DFT results

InGaZnO4 (space group P2/m, #10), Li-for-Zn substitution, Ga and Zn ordered in rows, charge -1, Cs symmetry, atom: the defect's Li, with 4 O as neighbours; r2SCAN; maximum eigenvalue of the atom's 3×3 on-site Hessian block (all other atoms frozen): 5.03 eV/Å²; self-force constant along the middle principal axis with the rest of the lattice frozen: 4.74 eV/Å²; self-force constant along the softest principal axis with the rest of the lattice frozen: 3.92 eV/Å²
beta-Ga2O3 (space group C2/m, #12), Hf-vacancy pair (Hf_Ga–V_Ga), charge 0, spin 1, on the Ga site with 4 O at a mean 1.84 Å and the Ga site with 4 O at a mean 1.84 Å, about C2h symmetry, nucleus: Ga with 6 O at 1.92 to 2.08 Å, 1.98 Å from the atom with the most spin, mean of 4 alike; PBEsol on HSE06 geometries; C_Q(⁶⁹Ga): 11.4 MHz; N↑ − N↓ in the atom's Voronoi cell: -0.006 electrons
amorphous LaAlO3 with one added Rh atom, energetically preferred site of each cell, arithmetic mean over cells; r²SCAN+rVV10 on r²SCAN geometries (remark: not checked against measurements; a learned potential made the glass); (3+/2+) triple donor level above the valence band: 0.91 eV; (2+/+) double donor level above the valence band: 1.53 eV; (+/-) transition level above the valence band: 2.64 eV
perovskite SrHfO3 with 1 Ce for Hf in 8 formula units, stress-free, space group P-1; r²SCAN+rVV10 (remark: not checked against measurements); effective number of nearest neighbors around Hf: 6; maximum Hf displacement from the ideal position: 0.00 Å; mean distance between cerium and its coordinating neighbours: 2.205 Å; minimum bond length around Ce: 2.204 Å; effective number of nearest neighbors around Ce: 6; maximum Ce displacement from the ideal position: 0.00 Å
monoclinic HfO2 (space group P21/c), C on O's site next to Sn on Hf's site, on the O site with 3 Hf neighbours at a mean 2.08 Å, net spin 0 μB at charge +2 and 1 μB at charge +1, in a metastable form at charge +2; HSE06 (remark: one charge is never the lowest (negative U)); offset ΔQ of the potential energy curve minima for charge states +2 and +1: 3.04 amu^½ Å; largest single-atom relaxation between charge states +2 and +1: 0.23 Å
bare anatase-phase TiO2 (101) substrate, surface Ti atom (bonded to 5 O, and to N of the adsorbate; 0.8 Å below the adsorbate-free surface's top heavy atom) beside intact adsorbed aniline, coverage 0.86 × 10¹⁴ cm⁻²; r²SCAN ΔSCF on r²SCAN+rVV10 geometries (remark: less sure for a transition metal in a compound); initial-state contribution to the substrate-referenced titanium 2p3/2 binding-energy shift: -0.25 eV
Cu on Ti's site in amorphous TiN, mean over sites; RPBE on r²SCAN geometries (remark: not checked against measurements; a learned potential made the glass; only 2 sites gave a value; sites were chosen for an easy hop of the host's atom); E_b(solute–V_Ti), neighbouring pair, positive for attraction: 0.01 eV
P42/nmc tetragonal Hf0.75Zr0.25O2, Mg on 3.12% of cation sites, compensating O vacancies on 1.56% of O sites, zero stress, one Hf23Zr8MgO63 special quasirandom structure (SQS); r2SCAN (remark: the same calculation in r2SCAN+rVV10 missed its lab check; functionals disagree widely); average clamped static dielectric constant: 94.1; smallest principal component of the clamped static dielectric tensor: 18.8; ε_2^S (static, ε_1^S ≤ ε_2^S ≤ ε_3^S, principal values): 112.5; greatest principal value of the static relative permittivity tensor at zero strain change: 151.1
Rh (space group Fm-3m, #225), randomly distributed substitutional F on Rh sites, c = 2.9/100 per lattice site; r²SCAN on PBEsol geometries (remark: many defects may have changed form on relaxing); rough proportion of the projected density of states (PDOS) at the Fermi energy due to rhodium: 100 %; rough proportion of the projected density of states (PDOS) at the Fermi energy due to fluorine: 0.0 %
amorphous GaZnO_x (Ga/Zn = 2/1), O atom (bonded to 3 Ga; 2.80 Å from the defect) at an O vacancy (charge +2; the missing O was bonded to 2 Ga and 1 Zn; nearest metals Zn at 2.2 Å, Ga at 2.9 Å, Ga at 3.4 Å, Ga at 3.4 Å and Zn at 3.4 Å); r2SCAN (remark: such values missed their lab check; a learned potential made the glass; includes a lasting rearrangement of the glass); ¹⁷O quadrupolar coupling constant C_Q: 5.54 MHz; η_Q: 0.26
α-Al2O3, Ge-N pair (Ge_Al–N_O), charge +1, spin 1/2, about C1 symmetry, nucleus: Ge with 1 N at 1.85 Å and 5 O at 1.85 to 1.99 Å, part of the defect, 1.85 Å from the atom with the most spin; r²SCAN on HSE06 geometries; C_Q(⁷³Ge): 34.3 MHz; N↑ − N↓ in the atom's Voronoi cell: -0.004 electrons
the gas-phase ligand exchange AlH(C2H5)2 + SiH4 → AlH2(C2H5) + SiH3CH2CH3; r²SCAN-D4//ωB97X-D3(BJ) (remark: not checked against measurements); H(products) − H(reactants) at 298 K: -1.9 kJ/mol
RhSi (space group Pnma), Pd migration by the interstitial mechanism, axes b < a < c; r2SCAN (remark: not checked against measurements); diffusion barrier along [010]: 0.61 eV; E_m (3D): 1.77 eV; dissolution energy of Pd at the rate-limiting saddle point (reference: bulk palladium): 3.50 eV; energy of the true interstitial relative to the lowest-energy configuration, in which it occupies a host site: 0.19 eV; migration barrier for purely interstitial diffusion, without occupying a host lattice site: 1.54 eV
interstitial O near the interface of SiO2 on Si0.75Ge0.25(001) strained to Si, 1.0 Å into the Si0.75Ge0.25 from interface 2, bonded to 2 Si at charge 0, Fermi level at the VBM of Si0.75Ge0.25, against O2 molecules; HISS (remark: one site in one model; not checked against measurements); defect formation energy in charge state 0: -4.08 eV
clean monoclinic ZrO2(-111) surface, reaction Zr* + 2 Al(C2H5)3(g) → [2 Al in Zr's place, with 2 C2H5 adsorbed]* + Zr(C2H5)4(g) at a top Zr atom (originally bonded to 6 O), simulation cell with a 1.33 nm² cross-section parallel to the surface; ωB97M-V//r²SCAN+rVV10 (remark: not checked against measurements; a state may be metastable); energy of reaction for the conversion: -0.64 eV
GaN:Sb (16.7 cat%), layered hexagonal structure with the layers fixed flat, zero stress, one Ga40Sb8N48 special quasirandom structure (SQS); r²SCAN+rVV10; mean net Bader charge of Ga: 1.63 e; mean net Bader charge of Sb: 1.60 e; mean net Bader charge of N: -1.62 e